DFT results

According to r2SCAN, a Cd-for-Zn substitution in FeZnO₃ (No. 148) (1 in 8) has a net spin moment of the cell of 32 μB.
According to HSE06, a neutral C interstitial in Pd13Cu3 (Amm2) (32-atom cell) has a density of states within about 0.4 eV of the Fermi level of 0.689 states/eV per atom.
At the HSE06 level, the (11-20) surface of YRhAl4Ge2 (R-3m) (6.1 Å film) shows a computed band gap of 0.00 eV.
At the PBEsol+DMFT level, a BaNiAuP(101) slab (No. 129) (7.3 Å film) shows a largest lasting moment of a d shell in the paramagnet of 0.114 μB, a largest instantaneous moment of a d shell of 0.977 μB and a mass enhancement of the quasiparticles of 1.194.
According to MS-B86bl, Sb₂SnTeSe₄ (No. 1) (remark: doubtful: it includes the strain energy of another functional's geometry) has an energy of formation of -0.15 eV/atom.
According to r2SCAN, a S-for-Br substitution in Tl₂ZrCl₄Br₂ (No. 12) (1 in 8) has a net spin moment of the cell of 1 μB and a largest spin moment on one atom of 0.620 μB.
At the PBEsol level, a CoNi₄Si₁₀(100) slab (No. 87) (8.5 Å film) shows a surface energy of 1.83 J/m2.
According to r2SCAN, a TaNb₃C₂(100) slab (No. 31) (7.7 Å film) has a density of states within about 0.2 eV of the Fermi level of 0.608 states/eV per atom.
At the MACE-MPA-0+D3(BJ) (machine-learned potential) level, a Si-for-Ge substitution in Ag₂GeTe₃ (No. 9) (1 in 6) shows a substitution energy of -0.01 eV.
At the PBEsol level, Sb₃Te₂Se₂ (No. 12) shows a computed band gap of 0.00 eV.
According to r2SCAN, a film, in (101̄0) orientation, of Sr₃PdSn₃Bi₂ (about 14 Å thick (on the ordered crystal's own axes)) (remark: doubtful) has a work function of 2.93 eV.
At the MS2 level, a neutral Sn vacancy (site 2 of 2) in SnSiGe₂ (No. 21) (24-atom cell, from the pure elements) (remark: doubtful: it includes the strain energy of another functional's geometry) shows a defect formation energy of 2.86 eV.
At the HSE03 level, a MgSn₄Te₅(112̄0) slab (No. 166) (4.4 Å film) shows an electron affinity of 3.61 eV.
At the r2SCAN level, neutral Mo on the W site in TiTaWMo (No. 216) (32-atom cell, from the pure elements) shows a defect formation energy of -0.26 eV.
According to r2SCAN+D3(BJ)-ATM, a neutral In-on-Hf antisite in HfRu2In (P4/mmm) (32-atom cell, from the pure elements) has a defect formation energy of 1.71 eV.
According to OFR2, Pd5ZnP (P4/mmm) has a density of states within about 0.4 eV of the Fermi level of 0.483 states/eV per atom.